{"compound": "clean (110) surface of InAs", "system": "surface In atom (bonded to 3 As, and to Cl of the adsorbate; 0.3 Å below the adsorbate-free surface's top heavy atom) beside the adsorbed product of the step MoO2Cl2 → MoO2Cl* + Cl*, coverage 0.64 × 10¹⁴ cm⁻²", "method": "HSE06 ΔSCF on r²SCAN+rVV10 geometries", "remark": "its lab check passed, but had no case like this; its calibration, in a metal, may not carry over; the product may have lower forms", "BE(In 3d5/2) relative to E_vac of the surface prior to adsorption (single-line experimental calibration) [eV]": 449.19}